Simulation summary

Hf2Ti2In2AlGa (Pmm2), 2 + 2 superlattice by r2SCAN meta-GGA => formation energy -0.36 eV atom⁻¹
Al₄CuNiCo₂ (Pmm2, #25) by HSE06 hybrid DFT => formation energy -0.45 eV atom⁻¹
Li2ReS3 (R-3c) by r2SCAN meta-GGA => formation energy -0.86 eV atom⁻¹
chalcopyrite AgAlS2 (I-42d) by DFT (PBEsol) => formation energy -0.76 eV atom⁻¹
CuInSeS (Pmm2), 3 + 3 superlattice by BEEF-vdW => formation energy -0.48 eV atom⁻¹
Cu₆PdLi (P4/mmm, #123), periodic 1/1 multilayer by HSE06 hybrid DFT => formation energy -0.10 eV atom⁻¹
V₂TaZrGeSi (Pm, #6), periodic 2/2 multilayer by r2SCAN meta-GGA => formation energy -0.66 eV atom⁻¹
post-perovskite calcium iridate by DFT-LDA (remark: doubtful: it includes the strain energy of another functional's geometry) => formation energy -2.09 eV atom⁻¹
distrontium cuprate (Sr₂CuO₃) (Immm, #71) by r2SCAN meta-GGA => formation energy -2.31 eV atom⁻¹
marcasite-type ruthenium dinitride by r2SCAN meta-GGA (remark: doubtful) => formation energy 0.26 eV atom⁻¹
Ga₂Zr₆CN (C2/m, #12), periodic 1/1 multilayer by r2SCAN meta-GGA => formation energy -1.02 eV atom⁻¹
MgCo2Zn3SnSi (P3m1), 2 + 2 superlattice by AM05 (remark: doubtful: it includes the strain energy of another functional's geometry) => formation energy -0.12 eV atom⁻¹